Formula	Space group	System	Theory	Computed band gap [eV]
Hf2RuRh	P4/mmm	(1 1 0) face, 4.5 Å film	hybrid DFT (HSE06)	0.00
KAg2PSe4	I-42m	(100) surface, 13.7 Å film	HISS	2.24
ordered PtS0.25SeTe0.75	Pm	two-dimensional crystal, 2 layers	HSE06+D3(BJ)	0.00
Y4Co4Ga	C2/m	(0 1 0) face, 8.0 Å film	DFT (PBEsol)	0.00
VPtGa	I4mm	(1 1 0) face, 9.8 Å film	HISS	0.00
Cs2NiPo2	Immm	(0 1 0) face, 8.4 Å film	vdW-DF-C09	0.31
HgSn3SbP	P2_1/m	(0 1 0) face, 6.0 Å film	DFT (PBEsol)	0.00
Zr3TaSi2	Fmm2	(110) surface, 4.5 Å film	rMS-RPBEl	0.00